Task: estimate the PBEsol on rescaled r2SCAN geometries result for a free-standing 0.77 nm diameter [100] nanowire of Pt2Si [I4/mmm] (12 atoms per repeat, as Pt8Si4, 300 K, current along the wire) (remark: not checked against measurements; very sensitive to the Fermi level).
Answer: conductance in the ballistic limit 2.66 G₀, ballistic conductance per unit cross-sectional area 0.441 ×10¹⁵ S/m², ballistic conductance per unit area relative to bulk 0.882 and ratio of electrical conductivity to that of the bulk for a common constant relaxation time 0.168

Q: What does PBEsol on rescaled r2SCAN geometries give for a free-standing wire, 0.94 nm across and running along [100], of Al2Pt [Fm-3m, No. 225] (longitudinal transport at 300 K, one 24-atom Al16Pt8 unit per period) (remark: not checked against measurements)?
A: The conductance in the ballistic limit is 5.37 G₀, the ballistic conductance per unit cross-sectional area is 0.599 ×10¹⁵ S/m², the ballistic conductance per unit area relative to bulk is 0.649 and the ratio of electrical conductivity to that of the bulk for a common constant relaxation time is 0.419.